Formula  System  Theory  Remark  Molecular adsorption energy (negative if bound) [eV]
methylated a-SiO₂ representing SiOCH, with surface densities of 2.8 nm⁻² for Si-CH₃ and 1.4 nm⁻² for OH  TaCl5 adsorbed on a full inhibitor layer of (dimethylamino)trimethylsilane (bound by SiMe3(NMe2) + H* → SiC3H9* + C2H7N; 0.7 per nm²), 1.45 nm² cell  optB88-vdW//r²SCAN+rVV10  not checked against measurements; one patch of a glass that a learned potential made; the slab may have a lower form  -0.71
amorphous Si₃N₄ with surface densities of 4.3 NH₂ and 4.3 NH per nm²  (cyclopentadienyl)tris(dimethylamido)hafnium adsorbed on a full inhibitor layer of benzenethiol (bound by PhSH + NH2* → C6H5S* + NH3; 3.4 per nm²), less one molecule per cell,, 1.16 nm² cell  rev-vdW-DF2//r²SCAN+rVV10  not checked against measurements; one patch of a glass that a learned potential made; the slab has a lower form  -0.78